Compound & System & Functional & Remark & Result \\
\hline
β-trisilicon tetranitride & (Hf_Si–Hf_Si) defect complex, charge 0, atom: N with 1 Si at 1.67 Å and 2 Hf at 1.98 Å, 2.0 Å from the defect & r2SCAN ΔSCF & such values missed their lab check & N 1s binding energy shift with respect to the corresponding site in the pristine bulk -1.24 eV; N 1s binding energy minus its site-averaged value in the defect-free lattice -1.14 eV; initial-state N 1s binding-energy shift with respect to the corresponding site in the pristine crystal -0.78 eV; final-state contribution to the N 1s core-level shift relative to the same site in the perfect crystal -0.46 eV \\
clean GaN(10-10) & N atom (bonded to 2 C and Ti; one of 2 alike) of intact adsorbed Ti(NMe2)4, coverage = 1.01/nm2 & r2SCAN ΔSCF on r2SCAN+rVV10 geometries & not checked against measurements; partly dissociated, with a bond stretched by over 18% & N 1s CLS vs. N bonded to 2 C and Ti in gaseous tetrakis(dimethylamido)titanium(IV) 0.38 eV; initial-state part of the N 1s shift (relative to N bonded to 2 C and Ti in gaseous Ti(NMe2)4) 1.66 eV; final-state (screening) part of the N 1s shift (relative to N bonded to 2 C and Ti in gaseous Ti(NMe2)4) -1.28 eV \\
SiO2(101) (α-cristobalite, single SiOH: 4.9 nm⁻²) & N atom (in C4H13HfN2O; bonded to 2 C and Hf; one of 2 alike) of the adsorbed product of the step O-Hf(C5H5)(NMe2)2* + H2O → O-Hf(NMe2)2(OH)* + CpH (earlier: HfCp(NMe2)3 binds at O-H and loses NMe2 as HNMe2), coverage = 0.61/nm2 & r2SCAN ΔSCF on r2SCAN+rVV10 geometries & not checked against measurements; the product may have lower forms & N 1s CLS referenced to N bonded to 2 C and Hf in free CpHf(NMe2)3, average of 3 like atoms 0.69 eV; initial state contribution to the N 1s XPS shift relative to N bonded to 2 C and Hf in HfCp(NMe2)3 vapour, mean of 3 such atoms 1.04 eV; final-state contribution to the N 1s core-level shift vs. N bonded to 2 C and Hf in gas-phase HfCp(NMe2)3, averaged over 3 such atoms -0.35 eV \\
Si4O5N2 layer on the (001) surface of silicon & N atom (bonded to 3 Si at 1.69 to 1.94 Å; 4.3 Å from the defect's centre; 1.8 Å into the amorphous Si4O5N2 from the interface) at a Si dangling bond (backed by three Si, a model of the Pb1 centre) with added O (charge -1; 0.2 Å into the Si from the interface) in a stack & PBEsol ΔSCF on HSE06 geometries & atoms' shifts narrowly missed their lab check; one small model of the interface & defect-induced shift in the N 1s binding energy of the same atom -1.20 eV; initial-state N 1s binding energy shift relative to the same atom in the defect-free structure -0.93 eV; N 1s ΔBE, final-state part (with defect minus without, same atom) -0.27 eV \\